First-principles data

Q: What does DFT-PBEsol give for CdHgZn6S8 (P3m1)?
A: The harmonic mean of the directional hole effective masses is 0.449 m₀.

Q: What does LAK give for Pb2ZrSnSe6 (Cm)?
A: The harmonic mean of the directional hole effective masses is 1.065 m₀.

Task: estimate the DFT-PBE result for ordered Mg0.5Zn0.5O (R-3m) (under biaxial strain of +2% in the (0001) plane).
Answer: harmonic mean of the directional hole effective masses 1.214 m₀, total energy per atom referenced to zero strain 7.692 meV/atom and average in-plane stress (σ_xx + σ_yy)/2 (tensile > 0) 6.279 GPa

Task: estimate the vdW-DF-cx result for ordered Ba0.5Ca0.5HfO3 (P4/mmm) (remark: doubtful).
Answer: harmonic mean of the directional hole effective masses 1.250 m₀